Computed values

| Formula | Space group | System | Theory | Remark | Substitution energy [eV] |
|---|---|---|---|---|---|
| BaCo₂S₃ | #63 | Br substituting for S (Br_S) (4-fold site), 1 in 12 | PET-OMat-S (machine-learned potential) | doubtful: it relaxed to a cell whose proportions differ from the given one's by over 8% | 1.2 |